[r²SCAN with HSE06 band edges] kyanite-type Al₂GeO₅, silicon at the aluminum position, 2i site, fractional coordinates 0.04, 0.32, 0.3, growth regime where this defect forms most readily: formation energy with Fermi level at valence band top (charge +1) = -2.37 eV, formation energy with Fermi level at valence band top (charge -1) = 8.46 eV